Simulation summary

optB88-vdW//r²SCAN+rVV10 gives the reaction Ru(dmbd)(CO)3 → Ru(dmbd)(CO)3* (between the inhibitors; Ru(dmbd)(CO)3 = tricarbonyl(2,3-dimethylbutadiene)ruthenium) at a full inhibitor layer of aniline (bound by aniline → C6H6N* + ½ H2; 1.9 per nm²) on bare (0001) face of ruthenium (lateral cell area: 1.57 nm²) (remark: not checked against measurements; the top may be a constrained point on the way into the layer) a transition-state energy (relative to the separated reactants) of -0.53 eV and an activation barrier (from the adsorbed state) of 0.41 eV.

ωB97M-V//r²SCAN+rVV10 gives the reaction [C5H9O2]* + Ru(tmm)(CO)3 → [C5H9O2]Ru(tmm)(CO)2* + CO (Ru(tmm)(CO)3 = tricarbonyl(trimethylenemethane)ruthenium) at a full inhibitor layer of pivalic acid (bound by tBuCOOH + OH* → C5H9O2* + H2O; 0.7 per nm²) on methylated a-SiO2 slab modeling SiOCH, bearing 2.8 Si-CH3 groups and 1.4 OH groups per nm² (lateral cell area: 1.45 nm²) (remark: not checked against measurements; an unconfirmed saddle; one patch of a glass that a learned potential made; the slab may have a lower form) a transition-state energy (relative to the separated reactants) of 1.31 eV and an activation barrier (from the adsorbed state) of 1.90 eV.

r²SCAN+rVV10 gives the reaction HfCp(NMe2)3 → Hf(C5H5)(NMe2)2* + NMe2* (HfCp(NMe2)3 = (cyclopentadienyl)tris(dimethylamido)hafnium) at a full inhibitor layer of pyridine (bound by pyridine → C5H4N* + ½ H2; 4.7 per nm²), less one molecule per cell, on bare (110) face of tungsten (lateral cell area: 1.48 nm²) (remark: not checked against measurements; a structure isn't fully relaxed; from a constrained structure, not a true saddle; the inhibitors move aside, over an unknown barrier) a transition-state energy (relative to the separated reactants) of 2.18 eV, an activation barrier (from the adsorbed state) of 3.32 eV and a shift of the transition-state energy by the inhibitor (inhibited less uninhibited surface, each at its best site) of 5.15 eV.

optB88-vdW//r²SCAN+rVV10 gives the reaction [C2H3O2]* + HfCl4 → Cl* + [C2H3O2]HfCl3 at a full inhibitor layer of acetic acid (bound by AcOH + NH2* → C2H3O2* + NH3; 4.3 per nm²) on amorphous Si3N4 with surface densities of 4.3 NH2 and 4.3 NH per nm² (lateral cell area: 1.16 nm²) (remark: not checked against measurements; its edge-sharing tetrahedra may be unusually reactive; one patch of a glass that a learned potential made; the slab has a lower form) a transition-state energy (relative to the separated reactants) of 0.99 eV, an activation barrier (from the adsorbed state) of 2.74 eV, a reaction energy (from the separated reactants to the adsorbed products) of -0.46 eV and a reaction energy (from the separated reactants to the separated products) of 0.27 eV.

ωB97M-V//r²SCAN+rVV10 gives the reaction [C4H9S]* + Hf(MeCp)2Me(OMe) → Me* + [C4H9S]Hf(MeCp)2(OMe) (Hf(MeCp)2Me(OMe) = methoxo(methyl)bis(methylcyclopentadienyl)hafnium) at a full inhibitor layer of butanethiol (bound by BuSH + OH* → C4H9S* + H2O; 3.3 per nm²) on OH-terminated amorphous HfO2 (6.7 OH nm⁻²) (lateral cell area: 1.19 nm²) (remark: not checked against measurements; one patch of a glass that a learned potential made) a transition-state energy (relative to the separated reactants) of 0.32 eV, an activation barrier (from the adsorbed state) of 1.57 eV, a reaction energy (from the separated reactants to the adsorbed products) of -0.07 eV and a reaction energy (from the separated reactants to the separated products) of 0.68 eV.

r²SCAN+rVV10 gives the reaction [C2H5O]* + MoF6 → F* + [C2H5O]MoF5 at a full inhibitor layer of ethanol (bound by EtOH + OH* → C2H5O* + H2O; 5.4 per nm²) on OH-terminated amorphous Al2O3 (7.2 OH nm⁻²) (lateral cell area: 1.11 nm²) (remark: not checked against measurements; a higher saddle may lie on the way; from a constrained structure, not a true saddle; one patch of a glass that a learned potential made; the slab has a lower form) a transition-state energy (relative to the separated reactants) of -0.51 eV and an activation barrier (from the adsorbed state) of 0.25 eV.

optB88-vdW//r²SCAN+rVV10 predicts that the reaction [C4H9S]* + Mo(cht)(CO)3 → [C4H9S]Mo(cht)(CO)2* + CO (Mo(cht)(CO)3 = tricarbonyl(cycloheptatriene)molybdenum) at a full inhibitor layer of butanethiol (bound by BuSH → C4H9S* + ½ H2; 5.6 per nm²) on clean TiN(100) (lateral cell area: 1.78 nm²) (remark: not checked against measurements; from a constrained structure, not a true saddle; the reference layer relaxed to a lower form) has a transition-state energy (relative to the separated reactants) of 4.87 eV.